First-principles data

formula, case, functional, remark, result
the reaction SiH3Cl* → SiH3* + Cl* on Si-terminated IrSi(011) (axes b < a < c) precovered with 2.5 CH2CHCH2 per nm², 1.57 nm² cell, RPBE//rev-vdW-DF2, "the saddle has no imaginary mode on a rigid slab; the layer rearranges into a higher form than its reference, and a lower one may exist; the saddle is mainly another motion than the bond's breaking; further bonds break past the saddle", "reverse barrier height, Eb,rev, from products at infinite separation on the surface 1.97 eV; TS energy vs. gas-phase reactant 1.16 eV"
dissociation of adsorbed CH3CH2I into adsorbed CH2CH2I and H on F-precovered Mo(110) (10.7 F atoms per nm²), periodic surface cell of 1.12 square nanometres, optB88-vdW//rev-vdW-DF2, "the same calculation in rev-vdW-DF2 missed its lab check on clean surfaces' barriers; the layer rearranges into a higher form than its reference, and a lower one may exist; an adsorbed state may be short-lived; the layer has a lower arrangement that the search missed; the barrier may be too high, as the path starts above the reactants' lowest state", "reverse barrier height, Eb,rev, from products at infinite separation on the surface 1.05 eV"
surface reaction H2(ad) → 2 H(ad) on Rh(111) with coadsorbed CHC (4.0 nm⁻²), periodic surface cell of 1.01 square nanometres, optB88-vdW//rev-vdW-DF2, the same calculation in rev-vdW-DF2 missed its lab check on clean surfaces' barriers; the surface itself rearranges, "reverse barrier height, Eb,rev, from products at infinite separation on the surface 0.76 eV; TS energy vs. gas-phase reactant -0.23 eV; coverage-induced shift of the transition-state energy from its clean-surface value, both relative to the gas phase 0.12 eV"
reaction SiH2Cl2* → SiH2Cl* + Cl* on Ru/Si-terminated CsCl-type RuSi(110) with 16.5 Ru per nm² preadsorbed, periodic surface cell of 0.97 square nanometres, r2SCAN+rVV10//rev-vdW-DF2, "the same calculation in rev-vdW-DF2 missed its lab check on clean surfaces' barriers; the surface itself rearranges; the program warned about an electronic state; an adsorbed state may be short-lived; a lower path, on which other bonds change too, may exist; the path may rise further; only an estimate, as no saddle converged", "reverse barrier height, Eb,rev, from products at infinite separation on the surface 3.19 eV"
"Langmuir–Hinshelwood step Si2H6* + Cl* → SiH3SiH2* + HCl* on Cl-precovered (9.1 Cl per nm²), Si-terminated NbSi2(10-12)", periodic surface cell of 1.53 square nanometres, r2SCAN+rVV10//rev-vdW-DF2, "the same calculation in rev-vdW-DF2 missed its lab check on clean surfaces' barriers; the surface itself rearranges; the layer rearranges into a lower form than its reference; the layer rearranges into a higher form than its reference, and a lower one may exist; an adsorbed state may be short-lived; the layer has a lower arrangement that the search missed; the barrier may be too high, as the path starts above the reactants' lowest state; the search may have missed a lower arrangement of the layer; may include a further rebuilding of the surface", "reverse barrier height, Eb,rev, from products at infinite separation on the surface 0.99 eV"
SiH2Cl–H bond-breaking step SiH3Cl* → SiH2Cl* + H* on Si-terminated NiSi2(111) with 5.2 CH2CHCH2 nm⁻² preadsorbed, periodic surface cell of 1.15 square nanometres, RPBE//rev-vdW-DF2, "the surface itself rearranges; the layer has a lower arrangement that the search missed; the layer rearranges into a higher form than its reference, and a lower one may exist; the search may have missed a lower arrangement of the layer", "reverse barrier height, Eb,rev, from products at infinite separation on the surface 2.15 eV"
bond cleavage in HCOOH* to yield CHOH* and O* on Ir(211) with an acetylacetonate adlayer of 1.6 ligands nm⁻², "1.82 nm² cell, acac: acetylacetonate", optB88-vdW//rev-vdW-DF2, "the same calculation in rev-vdW-DF2 missed its lab check on clean surfaces' barriers; the layer has a lower arrangement that the search missed; counts from the reactant's rearranged layer; the top may be too high, as its layer is in a higher form than the reactant's; the search may have missed a lower arrangement of the layer", "reverse barrier height, Eb,rev, from products at infinite separation on the surface 1.33 eV"
SiH3Cl* → SiH2Cl* + H* on Co/Si-terminated CoSi(100) with 4.3 preadsorbed PF3 per nm², periodic surface cell of 1.17 square nanometres, r2SCAN+rVV10//rev-vdW-DF2, the same calculation in rev-vdW-DF2 missed its lab check on clean surfaces' barriers; the slab's lower magnetic state isn't used, "reverse barrier height, Eb,rev, from products at infinite separation on the surface 0.12 eV; TS energy vs. gas-phase reactant -1.23 eV; coverage-induced shift of the transition-state energy from its clean-surface value, both relative to the gas phase 0.17 eV"
CH4(ads) → CH3(ads) + H(ads) on Ru(10-15) with a preadsorbed CH3 density of 7.4 nm⁻², periodic surface cell of 1.35 square nanometres, RPBE//rev-vdW-DF2, -, "reverse barrier height, Eb,rev, from products at infinite separation on the surface 0.37 eV; TS energy vs. gas-phase reactant 1.66 eV; coverage-induced shift of the transition-state energy from its clean-surface value, both relative to the gas phase 0.92 eV"
reaction Si3H8* → SiH3SiH2SiH2* + H* on Si-terminated PtSi(011) (axes b < a < c) precovered with 3.8 CH2CHCH2 per nm², periodic surface cell of 1.58 square nanometres, RPBE//rev-vdW-DF2, the saddle has no imaginary mode on a rigid slab, "reverse barrier height, Eb,rev, from products at infinite separation on the surface 1.84 eV; TS energy vs. gas-phase reactant 1.75 eV"
O transfer to the surface (WOF* → WF* + O*) on the Si-terminated (112) slab of tetragonal WSi2 with a preadsorbed F layer of 9.6 atoms nm⁻², periodic surface cell of 1.24 square nanometres, RPBE//rev-vdW-DF2, "the surface itself rearranges; the barrier may be too high, as the path starts above the reactants' lowest state; may include a further rebuilding of the surface", "reverse barrier height, Eb,rev, from products at infinite separation on the surface 1.38 eV"
dissociation of adsorbed SiH2Cl2 into adsorbed SiH2Cl and Cl on the Si-terminated C54-TiSi2(111) surface precovered with 4.4 CH3CH(CH3)O/nm², periodic surface cell of 1.36 square nanometres, optB88-vdW//rev-vdW-DF2, "the same calculation in rev-vdW-DF2 missed its lab check on clean surfaces' barriers; the surface itself rearranges; the layer rearranges into a higher form than its reference, and a lower one may exist; the layer has a lower arrangement that the search missed; counts from the reactant's rearranged layer; the top may be too high, as its layer is in a higher form than the reactant's; the search may have missed a lower arrangement of the layer; getting through the layer probably has a higher barrier", "reverse barrier height, Eb,rev, from products at infinite separation on the surface 0.67 eV"
SiHCl3* → SiCl3* + H* on the Ni-terminated (100) surface of δ-Ni2Si (b < a < c setting) with 2.9 PF3/nm² preadsorbed, periodic surface cell of 1.05 square nanometres, optB88-vdW//rev-vdW-DF2, "the same calculation in rev-vdW-DF2 missed its lab check on clean surfaces' barriers; the layer rearranges into a higher form than its reference, and a lower one may exist", "reverse barrier height, Eb,rev, from products at infinite separation on the surface 0.54 eV; TS energy vs. gas-phase reactant -1.26 eV; coverage-induced shift of the transition-state energy from its clean-surface value, both relative to the gas phase 0.22 eV"
the reaction SiHCl3* → SiHCl2* + Cl* on Ni/Si-terminated NiSi(111) precovered with 8.6 CO per nm², 1.16 nm² cell, rev-vdW-DF2, "this method missed its lab check on clean surfaces' barriers; the surface itself rearranges; the layer rearranges into a higher form than its reference, and a lower one may exist; the barrier may be too high, as the path starts above the reactants' lowest state; further bonds break past the saddle", "reverse barrier height, Eb,rev, from products at infinite separation on the surface 2.50 eV"
reaction Si3H8* → SiH3SiHSiH3* + H* on Si-terminated tetragonal MoSi2(112) precovered with 3.6 (Cp) per nm², periodic surface cell of 1.65 square nanometres, RPBE//rev-vdW-DF2, "the layer rearranges into a higher form than its reference, and a lower one may exist; the barrier may be too high, as the path starts above the reactants' lowest state; the search may have missed a lower arrangement of the layer", "reverse barrier height, Eb,rev, from products at infinite separation on the surface 1.09 eV"
surface reaction CH3C(CH2)(CH3)N(a) → CH3C(CH2)CH3(a) + N(a) on the Si termination of Mo3Si(110) in the presence of 14.8 preadsorbed Si atoms per nm², periodic surface cell of 1.35 square nanometres, r2SCAN+rVV10//rev-vdW-DF2, "the same calculation in rev-vdW-DF2 missed its lab check on clean surfaces' barriers; the surface itself rearranges; the layer rearranges into a higher form than its reference, and a lower one may exist; an adsorbed state may be short-lived; the layer rearranges into a lower form than its reference; the layer has a lower arrangement that the search missed; the barrier may be too low, as DFT didn't follow the whole path", "reverse barrier height, Eb,rev, from products at infinite separation on the surface 1.20 eV"
"AlH(CH3)2* → AlH(CH3)* + CH3* on the (110) face of IrAl, Al/Ir-terminated, with 7.8 Cl nm⁻² preadsorbed", periodic surface cell of 1.02 square nanometres, rev-vdW-DF2, "this method missed its lab check on clean surfaces' barriers; the layer rearranges into a higher form than its reference, and a lower one may exist; the saddle has no imaginary mode on a rigid slab; the surface itself rearranges; the barrier may be too low, as DFT didn't follow the whole path", "reverse barrier height, Eb,rev, from products at infinite separation on the surface 1.07 eV"
HI* → H* + I* on Al-terminated Al3Ta(110) with 6.5 I/nm² preadsorbed, periodic surface cell of 1.4 square nanometres, optB88-vdW//rev-vdW-DF2, "the same calculation in rev-vdW-DF2 missed its lab check on clean surfaces' barriers; the surface itself rearranges; the layer rearranges into a lower form than its reference; the layer rearranges into a higher form than its reference, and a lower one may exist; an adsorbed state may be short-lived; the layer has a lower arrangement that the search missed; the products may have a lower form, or attract", "reverse barrier height, Eb,rev, from products at infinite separation on the surface 0.96 eV"